DFT results

NiAu2Zn3, (101)-oriented film, about 9 Å thick (on the ordered crystal's own axes) | hybrid DFT (HSE06) | theoretical Eg 0.00 eV
Cs2KI3 (P-3m1), (10-10) face, 13.6 Å film | DFT-LDA | theoretical Eg 3.05 eV
ordered Cs0.5Rb0.5BiS2 (C2), (1 0 0) face, 11.8 Å film | mBEEF | E_vac − E_CBM 3.09 eV
Sr2Bi2O2Te3 (C2/m) | MACE-MPA-0 (machine-learned potential) | wavenumber of the lowest-lying optical phonon at the Brillouin zone centre (negative if imaginary) 40.74 cm⁻¹
BaCo6As4 (I4/mmm), (101) surface, 3.7 Å film | SevenNet-0 (machine-learned potential) | surface energy per unit area 0.91 J/m2
AgBiW2O8 (C2/m), neutral Ag interstitial, 24-atom cell, from the pure elements | hybrid DFT (HSE06) (remark: doubtful: it includes the strain energy of another functional's geometry) | E_f 3.15 eV
NiAs-type titanium monoselenide (P63/mmc), Sn on the Ti site (Sn_Ti), 1 in 18 | DFT (r2SCAN) | DOS within ~0.4 eV of EF 0.724 states/eV per atom
Cd4HgS4Se (Imm2) | optB88-vdW | hole eff. mass (directional harmonic avg.) 0.186 m_0
Ni3O8 (R-3), N on the O site (N_O) (4-fold site), 1 in 24 | hybrid DFT (HSE06) (remark: not the ground state; doubtful: it includes the strain energy of another functional's geometry) | substitution energy E_sub 1.56 eV
WRu3Al2 (P4/mmm), (1 0 1) face, 11.4 Å film | DFT (r2SCAN) | average nearest-neighbour interatomic distance 2.532 Å | separation of the film's two opposite outermost atomic planes 10.19 Å | minimum interatomic distance 2.422 Å
SrPtAl2Si (I4mm), (1 0 0) face, 8.4 Å film | DFT (r2SCAN) | work function Φ 3.82 eV
Tl2Se5 (C2/m), (0 1 0) face, 12.3 Å film | hybrid DFT (HSE06) | ionisation energy 4.83 eV
La3AuAg3 (Imm2), (1 0 0) face, 9.3 Å film | DFT (PBEsol) | surface energy per unit area 0.96 J/m2
ordered Fe5Ga0.5Al2.5 (C2), neutral antisite Fe on the Al sublattice (Fe_Al) (next to 10 Fe), 32-atom cell | DFT (PBEsol) | DOS within ~0.4 eV of EF 0.790 states/eV per atom | spin polarization near the Fermi level -28.65 % | net spin magnetic moment per cell 41.42 Bohr magnetons | maximum local spin moment 2.357 Bohr magnetons
Y2CuSe (P21/m), neutral Y-site vacancy (V_Y) (7-fold site), 32-atom cell | DFT (r2SCAN) | DOS within ~0.4 eV of EF 0.623 states/eV per atom
ordered Mg0.5Zn0.5Se0.75Te0.25 (Cm), (0 1 0) face, 10.4 Å film | hybrid DFT (HSE06) | ionisation energy 6.36 eV
CsTiTe2 (C2/c), (0 0 1) face, 5.9 Å film | DFT (r2SCAN) | E_vac − E_CBM 4.03 eV
ordered Ta0.125Nb0.875P (Cmm2) | hybrid DFT (HSE06) | bulk modulus B0 211 GPa
Mg2AsP7 (P1) | r2SCAN+rVV10 | strong-absorption edge at α = 10 × 10⁴ cm⁻¹ 2.385 eV | 589 nm reflectivity 32.26 % | refractive index at 589 nm 3.602 | optical extinction coefficient at a wavelength of 589 nm 0.305 | refractive index at 193 nm 2.103 | optical extinction coefficient at a wavelength of 193 nm 2.695
WTiMo2S8 (Imm2), neutral Mo-site vacancy (V_Mo), 24-atom cell | r2SCAN+D3(BJ) (remark: doubtful: the cell, or its vacuum, may be too small for this result) | avg. 1NN radial relaxation around the defect (+ outward, − inward) 0.082 Å | largest atomic shift in the host crystal 0.598 Å
Ga2SeS (R3m), sheet, 1 layer | r2SCAN+D3(BJ) | effective mass of electrons 0.46 m_0
tetragonal ZnV2O4, Ge on the Zn site (Ge_Zn), 1 in 4 | DFT (PBEsol) (remark: not the ground state) | DOS within ~0.4 eV of EF 0.616 states/eV per atom | spin polarization near the Fermi level 76.19 % | net spin magnetic moment per cell 15.57 Bohr magnetons | maximum local spin moment 1.568 Bohr magnetons
delta-chromium, substitutional Pd (Pd_Cr) (12-fold site), 1 in 32 | optB86b-vdW | DOS within ~0.4 eV of EF 0.924 states/eV per atom
La4SnPbO10 (P2/m) | HISS | isotropic aggregate VP 5.749 km s⁻¹ | vt (polycrystal) 3.016 km s⁻¹ | Debye temperature from elastic wave velocities 420.5 K
Heusler FeCo2Ge (Fm-3m), Sb substituting for Ge, 1 in 8 | DFT (PBEsol) (remark: doubtful) | spin polarization near the Fermi level -67.11 %
BeZnS2, (010)-oriented film, about 7 Å thick ({110} on the underlying cubic axes), with Se for the outermost S | hybrid DFT (HSE06) | E_vac − E_CBM 2.89 eV
V8AlGe2 (C2/m), (0 0 1) face, 5.6 Å film | DFT (r2SCAN) (remark: doubtful: a missing or small moment may come from starting with too little spin, or none) | surface energy per unit area 2.58 J/m2
NbWIr6 (P-6m2), neutral Ir-site vacancy (V_Ir) (site 2 of 2), 24-atom cell, from the pure elements | PET-MAD-S 1.6 (machine-learned potential) | E_f 2.59 eV
HfZrSnS6 (R3) | rVV10 | mean atomic volume 23.4 Å³/atom
HfSSe (C2/m), 2D form, 3 layers | DFT (r2SCAN) | theoretical direct band gap 1.082 eV
Sc6AsP2Sb3 (C2/m), neutral Sb-site vacancy (V_Sb) (site 1 of 2), 36-atom cell, from the pure elements | DFT-LDA (remark: doubtful: it includes the strain energy of another functional's geometry) | E_f 2.84 eV
InAl2Sb3 (Cc), Pb substituting for In, 1 in 6 | DFT (r2SCAN) | a-axis length 7.733 Å | b 13.44 Å | cell length c 7.718 Å | ⟨d⟩ from the doped site to its 4 NNs 2.968 Å | relative change in volume per atom 1.054 %